formula & case & functional & remark & segregation energy from a substitutional site in bulk Ru (negative if bound) (most stable site) [eV] \\
\hline
Cl solute at the (11$\bar{2}$4)[1$\bar{1}$00] symmetrical tilt grain boundary in hcp Ru & 0.65 nm² per solute atom & r²SCAN & this method missed its lab check & -1.89 \\